First-principles data

Calculations on the reaction Ru(cymene)(chd)* + O* → Ru(cymene)* + cyclo[CH(O)CH2CH2CHCHCH]* on Ru(10-15) (chd: 1,3-cyclohexadiene, cymene: p-cymene) with rev-vdW-DF2 (remark: this method missed its lab check; the barrier may be far too high, as the path may not begin at the reactant's lowest pose) yield an activation barrier from the separately adsorbed reactants of 2.91 eV.

Calculations on the reaction Mo((CH3)3CN)2(N(CH3)2)2* + O* → Mo((CH3)3CN)2(CH3NCH2)(N(CH3)2)* + OH* on Mo(111) with rev-vdW-DF2 (remark: this method missed its lab check) yield an activation barrier from the separately adsorbed reactants of 0.58 eV.